Simulation summary

r2SCAN+U run on NiWO4 [P2/c] finished: mean Bader charge (Ni) = 1.43 e, mean Bader charge (W) = 3.18 e, mean Bader charge (O) = -1.15 e
DFT (r2SCAN) run on AgNSc2Y [P4/mmm, no. 123] finished: mean Bader charge (Y) = 1.61 e, mean Bader charge (Sc) = 1.47 e, mean Bader charge (Ag) = -2.50 e, mean Bader charge (N) = -2.07 e
DFT (r2SCAN) run on PrOs4P12 [Im-3] finished: mean Bader charge (Pr) = 1.80 e, mean Bader charge (Os) = 0.02 e, mean Bader charge (P) = -0.16 e
DFT (r2SCAN) run on lukkulaisvaaraite (Ag2Pd14Te9) finished: mean Bader charge (Ag) = 0.22 e, mean Bader charge (Pd) = -0.13 e, mean Bader charge (Te) = 0.16 e
DFT (r2SCAN) run on Ag3Pt [C2/m, no. 12] finished: mean Bader charge (Pt) = -0.42 e, mean Bader charge (Ag) = 0.14 e
DFT (r2SCAN) run on Ca8IrGa2 [C2/m] finished: mean Bader charge (Ca) = 1.18 e, mean Bader charge (Ir) = -3.69 e, mean Bader charge (Ga) = -2.87 e
DFT (r2SCAN) run on Ag3SbS3 (silver thioantimonite) [P21/c, no. 14] finished: mean Bader charge (Ag) = 0.39 e, mean Bader charge (Sb) = 1.21 e, mean Bader charge (S) = -0.80 e
r2SCAN+U run on Ca4Fe9O17 [P1, no. 1] finished: mean Bader charge (Ca) = 1.59 e, mean Bader charge (Fe) = 1.82 e, mean Bader charge (O) = -1.33 e
r2SCAN+rVV10 run on AsRhSr2 [Amm2, no. 38] finished: mean Bader charge (Sr) = 1.30 e, mean Bader charge (Rh) = -1.27 e, mean Bader charge (As) = -1.33 e
DFT (r2SCAN) run on BaIn2MgSn [Imm2, no. 44] finished: mean Bader charge (Ba) = 1.25 e, mean Bader charge (Mg) = 1.39 e, mean Bader charge (In) = -0.66 e, mean Bader charge (Sn) = -1.31 e
r2SCAN+U run on CuNd2O14S2Te2 [P-1, no. 2] finished: mean Bader charge (Nd) = 2.35 e, mean Bader charge (Cu) = 1.27 e, mean Bader charge (Te) = 2.42 e, mean Bader charge (S) = 4.08 e, mean Bader charge (O) = -1.36 e
DFT (r2SCAN) run on Rh6TaTi [P4/mmm, no. 123] finished: mean Bader charge (Ti) = 1.56 e, mean Bader charge (Ta) = 1.59 e, mean Bader charge (Rh) = -0.53 e